| formula | space group | system | theory | remark | result |
|---|---|---|---|---|---|
| RuSn₂ | I4/mcm | +2% equibiaxial strain in (110) | r2SCAN+SOC | - | calculated bandgap 0.00 eV |
| CoWMo₆ | C2/m | - | r2SCAN+rVV10 | not the ground state | magnetic moment per atom 0.28 Bohr magnetons per atom |